Formula	Case	Theory	Remark	Fragment magnetic moment from atomic-sphere integration, t = 14.07 fs [μB]	Fragment magnetic moment from atomic-sphere integration, t = 26.33 fs [μB]	Fragment magnetic moment from atomic-sphere integration, t = 42.69 fs [μB]	Fragment magnetic moment from atomic-sphere integration, t = 63.1 fs [μB]	Fragment magnetic moment from atomic-sphere integration, t = 87.46 fs [μB]	Fragment magnetic moment from atomic-sphere integration, t = 115.94 fs [μB]
clean amorphous HfO2 after replacing O with 2 F at 2.5 nm⁻²	recoil ejection of HfF from the surface, E_kick = 17.96 eV away from the surface along its normal, on HfF as a whole incl. bridging ligands, single run, 3 Hf-O, 3 Hf-F and 1 F-Hf anchoring bonds, Hf 2.83 Å below the topmost atom, 1.19 nm² cell, 0 K, fragment tracked as kicked atoms with attached ligands, dissociated ones removed	r2SCAN molecular dynamics	may be off, as the trajectory didn't conserve energy well; a learned potential made the glass	0.00	0.00	0.00	0.00	0.00	0.00